With r2SCAN+rVV10, we obtain for Cu_Ru in CsCl-type ruthenium monosilicide (space group Pm3̄m) (1-in-16 replacement) a substitution energy of 2.70 eV.

Calculations on Cu5O8 (space group F-43m) with MACE-MPA-0 (machine-learned potential) yield a K_0 of 118 GPa.

With SCAN+rVV10, we obtain for InGa₄P₂N₂Sb (space group Imm2) a calculated band gap of 0.00 eV.

With HSE06, we obtain for SrCaGe(100) surface (space group P4/nmm) (film thickness 22.0 Å) a calculated band gap of 0.57 eV.